Computed values

tetragonal PtCu₂Al (space group I4̄m2, no. 119) by PBEsol -> lowest optical phonon frequency at Γ (imaginary shown as negative) 111.7 cm⁻¹
tetragonal WMoCr (space group P4/nmm, no. 129) by MACE-MPA-0 (machine-learned potential) -> lowest optical phonon frequency at Γ (imaginary shown as negative) 80.68 cm⁻¹
orthorhombic CaSn₂Te₃ (space group Immm, no. 71) by PBEsol -> lowest optical phonon frequency at Γ (imaginary shown as negative) 45.58 cm⁻¹
tetragonal NiIn₃ (space group P4₂/mnm, no. 136) by PBEsol -> lowest optical phonon frequency at Γ (imaginary shown as negative) 23.29 cm⁻¹
CaCoTeO5 (space group C2/c) by PBEsol -> lowest optical phonon frequency at Γ (imaginary shown as negative) -53.22 cm⁻¹
tetragonal ordered In₀.₅Ga₀.₅Bi (space group I4̄2d, no. 122) by PBEsol -> lowest optical phonon frequency at Γ (imaginary shown as negative) 22.63 cm⁻¹
hexagonal IrNi₅ (space group P6̄2m, no. 189) by PBEsol -> lowest optical phonon frequency at Γ (imaginary shown as negative) 133.6 cm⁻¹
hexagonal Nb₄C₂SiGe (space group P6̄m2, no. 187) by PET-OMAD-S (machine-learned potential) -> lowest optical phonon frequency at Γ (imaginary shown as negative) 100.9 cm⁻¹